zincite (ZnO), Li-Na pair (LiZn–NaZn), charge -1, spin 1/2, about C1 symmetry, nucleus: Zn with 4 O at 1.94 to 2.01 Å, 2.01 Å from the atom with the most spin; DFT-HSE06; quadrupole coupling eQVzz/h of ⁶⁷Zn: 15.3 MHz; field-gradient asymmetry η: 0.38; net spin on the atom (in its Voronoi cell): 0.007 electrons; net s spin on the atom (in its PAW sphere): -0.004 electrons; net p spin on the atom (in its PAW sphere): -0.007 electrons; net d spin on the atom (in its PAW sphere): 0.018 electrons
InGaZnO4 in P2/m, Li on Zn's site next to Zn on Ga's site, Ga and Zn ordered in rows, charge -1, spin 1/2, about C1 symmetry, nucleus: Zn with 5 O at 1.98 to 2.24 Å, part of the defect, 2.01 Å from the atom with the most spin; r²SCAN on HSE06 geometries; quadrupole coupling eQVzz/h of ⁶⁷Zn: 7.95 MHz; net spin on the atom (in its Voronoi cell): -0.001 electrons
diamond cubic Si in Fd-3m, Zn on Si's site next to interstitial Cr, charge 0, spin 2, about Cs symmetry, nucleus: Zn with 4 Si at 2.28 to 2.53 Å and 1 Cr at 2.45 Å, part of the defect, 2.45 Å from the atom with the most spin; DD-PBE0 on HSE06 geometries; quadrupole coupling eQVzz/h of ⁶⁷Zn: -38.5 MHz; net spin on the atom (in its Voronoi cell): -0.015 electrons
zinc-blende GaAs in F-43m, Zn on Ga's site next to a vacancy of As, charge -1, spin 1/2, about Cs symmetry, nucleus: Zn with 3 As at 2.39 to 2.40 Å, part of the defect, 4.12 Å from the atom with the most spin; PBEsol on HSE06 geometries (remark: this charge is never the stable one); quadrupole coupling eQVzz/h of ⁶⁷Zn: 51.0 MHz; net spin on the atom (in its Voronoi cell): 0.006 electrons
beta-Ga₂O₃ in C2/m, Ge-Zn pair (GeGa–ZnGa), charge +1, spin 1/2, on the Ga site with 4 O at a mean 1.84 Å and the Ga site with 4 O at a mean 1.84 Å, about C1 symmetry, nucleus: Zn with 4 O at 1.87 to 2.01 Å, part of the defect, 2.01 Å from the atom with the most spin; r²SCAN on HSE06 geometries; quadrupole coupling eQVzz/h of ⁶⁷Zn: -23.9 MHz; net spin on the atom (in its Voronoi cell): 0.012 electrons
w-AlN, Y-Zn pair (YAl–ZnAl), charge 0, spin 1/2, about Cs symmetry, nucleus: Zn with 4 N at 1.97 to 2.07 Å, part of the defect, 2.07 Å from the atom with the most spin; DD-PBE0 on HSE06 geometries; quadrupole coupling eQVzz/h of ⁶⁷Zn: 31.8 MHz; net spin on the atom (in its Voronoi cell): 0.033 electrons